A surface Ni atom (bonded to 6 Al and 4 Ni, and to W of the adsorbate; 0.2 Å below the adsorbate-free surface's top heavy atom) beside intact adsorbed WOCl4 on clean NiAl(110) (adsorption density 1.08 nm⁻²) was studied in PBEsol ΔSCF on r2SCAN+rVV10 geometries (remark: its lab check passed, but had no case like this; partly dissociated, with a bond stretched by over 18%), where its E_B(Ni 2p3/2) (E_F = 0, calibrated to one experimental line) equals 853.01 eV and its Ni 2p3/2 BE shift from the substrate signal equals 0.14 eV.

Within RPBE ΔSCF on r2SCAN+rVV10 geometries, a surface Ni atom (bonded to 4 Si, and to Hf of the adsorbate; 0.1 Å below the adsorbate-free surface's top heavy atom) beside intact adsorbed Hf(NMe2)4 on bare NiSi(010), in the setting Pnma, whose b is the shortest axis (coverage 0.44 per nm²) (remark: its lab check passed, but had no case like this; the thin slab distorts; the surface is metastable, as it has a lower form; partly dissociated, with a bond stretched by over 18%; its calibration, in a metal, may not carry over) is found to have an E_B(Ni 2p3/2) (E_F = 0, calibrated to one experimental line) of 853.04 eV.